Formula  Case  Functional  Remark  log10 of the uptake selectivity for W(110) over Si3N4 (ratio of rates) at 250 °C  log10 of the uptake selectivity for W(110) over Si3N4 (ratio of rates) at 400 °C  log10 of the uptake selectivity for W(110) over Si3N4 (ratio of rates) at 550 °C
bare W(110) surface versus an amorphous Si3N4 surface with 4.3 NH2 per nm² and 4.3 NH per nm²  initial uptake of MoF6 after the inhibitor aniline (100 Pa; a layer with a one-molecule gap in each cell wherever it stays), precursor at 10 Pa  transition-state theory on rev-vdW-DF2//r2SCAN+rVV10 (no better than guessing on published processes)  this method missed its lab check on sticking probabilities; first steps on ideal surfaces, not a film's selectivity; one patch of a glass that a learned potential made; the slab has a lower form; this approach missed its lab check on selectivity; uptake on W(110) is rough  2.2  2.9  3.3